Calculated properties

We ran r2SCAN on a dilute Ga solute in rhombohedral platinum monoboride (#166) and found that its ΔH_sol(Ga on B site) is 0.72 eV, its ΔH_sol(Ga on B site) at saturation is 1.76 eV, its Ga_B defect relaxation volume ΔV_rel is 9.0 Å^3 and its solute–vacancy binding energy of Ga substituting for B is 0.41 eV.